Computed values

Q: What does MS-B86bl give for Al2 Au1 Co2 Fe1 Ti2 (P-4m2) (remark: not the ground state; doubtful)?
A: The formation energy is -0.59 eV per atom.

Task: estimate the r²SCAN+D3(BJ) result for C12H16NiO2Se8 (P-1) (remark: doubtful: it includes the strain energy of another functional's geometry).
Answer: formation energy -0.04 eV per atom

Task: estimate the MS1 result for Ir2 Ti1 (Cmcm) (remark: doubtful: it includes the strain energy of another functional's geometry).
Answer: formation energy -0.60 eV per atom

Task: estimate the PET-OMAD-S (machine-learned potential) result for GaAl4BSb6 (P3m1).
Answer: formation energy 0.05 eV per atom

Q: What does r2SCAN give for C7 Si2 Sn7 (P3m1)?
A: The formation energy is 1.04 eV per atom.

Q: What does r²SCAN+rVV10 give for Nb2 Ni1 S4 Se2 (C2/m) (remark: doubtful: it includes the strain energy of another functional's geometry)?
A: The formation energy is -0.97 eV per atom.

Q: What does PBEsol give for BeCdSnSiP4 (I-4)?
A: The formation energy is -0.17 eV per atom.

Q: What does PBEsol give for Hf1 K2 Se4 Sn1 (P-1)?
A: The formation energy is -0.98 eV per atom.

Q: What does RPA@r²SCAN give for C1 N1 (F-43m)?
A: The formation energy is 2.55 eV per atom.

Q: What does HSE06 give for Hf1 In5 Ru1 (P4/mmm)?
A: The formation energy is -0.17 eV per atom.

Task: estimate the r2SCAN result for Co9 Fe1 N3 Ni2 (P-3m1).
Answer: formation energy 0.02 eV per atom

Q: What does mBEEF give for Sr2RuMnO6 (P4/mcc) (remark: doubtful: it includes the strain energy of another functional's geometry)?
A: The formation energy is -2.31 eV per atom.

Q: What does MACE-MPA-0 (machine-learned potential) give for C2 Hf3 N3 Ti2 (R3m)?
A: The formation energy is -1.49 eV per atom.

Task: estimate the r2SCAN result for Ta3Nb2Rh (P4/mmm).
Answer: formation energy -0.20 eV per atom

Task: estimate the HSE06 result for Cr1 N1 Ti1 (P4/nmm).
Answer: formation energy -0.87 eV per atom

Q: What does r2SCAN give for Hf1 O4 W1 (P-42₁m)?
A: The formation energy is -2.81 eV per atom.

Task: estimate the r2SCAN result for Ni2AuSn (Amm2).
Answer: formation energy 0.02 eV per atom

Q: What does r2SCAN give for L10 FeAu?
A: The formation energy is 0.10 eV per atom.

Q: What does LDA give for Ga2 Hg1 Rh1 Sr1 (P4/mmm)?
A: The formation energy is -0.43 eV per atom.

Task: estimate the HSE06 result for Al6P4SbAs (C222).
Answer: formation energy -0.61 eV per atom

Task: estimate the MS2 result for Ag3 Bi1 Ca3 P2 (P-6).
Answer: formation energy -0.65 eV per atom

Task: estimate the optB88-vdW result for Ca1 Zn1 (Cmcm).
Answer: formation energy -0.30 eV per atom

Task: estimate the r2SCAN result for Ag3 Hf5 (P4/mmm).
Answer: formation energy -0.05 eV per atom

Task: estimate the LDA result for Al4 In1 Ru5 (P4/mmm).
Answer: formation energy -0.47 eV per atom